First-principles data

NpSc2Tl2S6 in C2/m, monoclinic
functional: r2SCAN+rVV10
electrons per atom (filled shells, Tl 6s): 1.9
band centre from the valence band top (filled shells, Tl 6s): -4.07 eV
electrons per atom (filled shells, Tl 6p): 0.9
electrons per atom (filled shells, Sc 3d): 1.6
electrons per atom (filled shells, Np 6d): 2.4
electrons per atom (filled shells, Np 5f): 3.9

TbCuSi in P63/mmc
functional: r2SCAN meta-GGA
electrons per atom (filled shells, Tb 5d): 2.2
band centre from the Fermi level (filled shells, Tb 5d): -2.76 eV
electrons per atom (filled shells, Cu 3d): 9.7
band centre from the Fermi level (filled shells, Cu 3d): -3.61 eV
electrons per atom (filled shells, Si 3p): 3.4
band centre from the Fermi level (filled shells, Si 3p): -2.61 eV

Y2AgGa in Amm2
functional: r2SCAN meta-GGA
electrons per atom (filled shells, Ga 4p): 2.6
band centre from the Fermi level (filled shells, Ga 4p): -1.70 eV

yavapaiite-type BaGeP2O8
functional: r2SCAN meta-GGA
electrons per atom (filled shells, Ba 5p): 6.0
band centre from the valence band top (filled shells, Ba 5p): -10.08 eV
electrons per atom (filled shells, Ge 4s): 0.6
band centre from the valence band top (filled shells, Ge 4s): -9.65 eV
electrons per atom (filled shells, Ge 4p): 1.0
band centre from the valence band top (filled shells, Ge 4p): -6.60 eV

Ru2VHf in Fm-3m, cubic
functional: r2SCAN meta-GGA
electrons per atom (filled shells, Hf 5d): 2.9
band centre from the Fermi level (filled shells, Hf 5d): -3.27 eV
electrons per atom (filled shells, V 3d): 3.7
band centre from the Fermi level (filled shells, V 3d): -2.32 eV
electrons per atom (filled shells, Ru 4d): 7.4
band centre from the Fermi level (filled shells, Ru 4d): -3.02 eV

Os2NaF11 in I4/mcm, tetragonal
functional: r2SCAN meta-GGA
electrons per atom (filled shells, Os 5d): 5.0
band centre from the valence band top (filled shells, Os 5d): -4.43 eV
electrons per atom (filled shells, F 2p): 5.5
band centre from the valence band top (filled shells, F 2p): -4.11 eV

NiCoLaSi2 in I-4m2, tetragonal
functional: r2SCAN meta-GGA
electrons per atom (filled shells, La 5d): 2.4
band centre from the Fermi level (filled shells, La 5d): -2.80 eV
electrons per atom (filled shells, La 4f): 0.2
band centre from the Fermi level (filled shells, La 4f): -2.07 eV
electrons per atom (filled shells, Co 3d): 7.9
band centre from the Fermi level (filled shells, Co 3d): -2.15 eV

Zn6GaAl5 in Cmmm
functional: r2SCAN meta-GGA
electrons per atom (filled shells, Al 3p): 2.7
band centre from the Fermi level (filled shells, Al 3p): -4.50 eV

Al4Pt3PdBa2 in P-4m2, tetragonal
functional: r2SCAN meta-GGA
electrons per atom (filled shells, Ba 5p): 5.9
band centre from the Fermi level (filled shells, Ba 5p): -13.29 eV
electrons per atom (filled shells, Pd 4d): 9.4
band centre from the Fermi level (filled shells, Pd 4d): -3.56 eV
electrons per atom (filled shells, Pt 5d): 9.2
band centre from the Fermi level (filled shells, Pt 5d): -3.59 eV

La6Sn2SbSe3 in C2/m
functional: r2SCAN+rVV10
electrons per atom (filled shells, Se 4p): 4.6
band centre from the Fermi level (filled shells, Se 4p): -3.98 eV

ZnCu2Ni in I-4m2, tetragonal
functional: r2SCAN meta-GGA
electrons per atom (filled shells, Ni 3d): 9.1
band centre from the Fermi level (filled shells, Ni 3d): -1.54 eV
electrons per atom (filled shells, Cu 3d): 9.8
band centre from the Fermi level (filled shells, Cu 3d): -3.21 eV
electrons per atom (filled shells, Zn 3d): 10
band centre from the Fermi level (filled shells, Zn 3d): -7.55 eV

Ga2Pd4MgSc in R-3m, rhombohedral
functional: r2SCAN meta-GGA
electrons per atom (filled shells, Sc 3d): 1.7
band centre from the Fermi level (filled shells, Sc 3d): -2.98 eV
electrons per atom (filled shells, Pd 4d): 9.4
band centre from the Fermi level (filled shells, Pd 4d): -3.55 eV
electrons per atom (filled shells, Ga 4s): 1.2
band centre from the Fermi level (filled shells, Ga 4s): -7.06 eV